DFT results

formula  system  method  remark  energy relative to the wurtzite phase [meV per formula unit]
zinc-blende-type AlN alloyed with Ca and Si at cation fractions of 16.7% and 16.7%, respectively  stress-free, one quasi-random Al32Ca8Si8N48 cell  r²SCAN  not checked against measurements  64.4
Ga-substituted Al0.75Sc0.25N in the rocksalt structure (Ga cation-site fraction 33.3%)  stress-free, one quasi-random Al20Ga16Sc12N48 cell  r2SCAN+rVV10  this method missed its lab check  314.6
zinc blende GaN with Zn on 4.17% of the cation sites and Si on 4.17% of the cation sites  stress-free, one quasi-random Ga44Zn2Si2N48 cell  GGA-PBEsol  not checked against measurements  15.7
Cd-substituted ZnO in the zinc blende structure, with a Cd cation site fraction of 25%  stress-free, one quasi-random Zn36Cd12O48 cell  r²SCAN  not checked against measurements  22.6
zinc blende Al0.67Sc0.33N with Hf on 18.8% of the cation sites and compensating vacancies on 6.25% of the cation sites  stress-free, one quasi-random Al20Sc16Hf9N48 cell  r²SCAN  not checked against measurements  197.8
Ga-substituted Al0.83Sc0.17N in the rocksalt structure (Ga cation-site fraction 33.3%)  stress-free, one quasi-random Al24Ga16Sc8N48 cell  GGA-PBEsol  the same calculation in r2SCAN+rVV10 missed its lab check  320.2
zinc-blende-type GaN alloyed with Zn and Si at cation fractions of 12.5% and 12.5%, respectively  stress-free, one quasi-random Ga36Zn6Si6N48 cell  LDA  not checked against measurements  -30.3
zinc blende Al0.75Sc0.25N doped with Si on 12.5% of cation sites, charge-compensated by cation vacancies on 4.17% of cation sites  stress-free, one quasi-random Al28Sc12Si6N48 cell  r²SCAN  not checked against measurements  84.2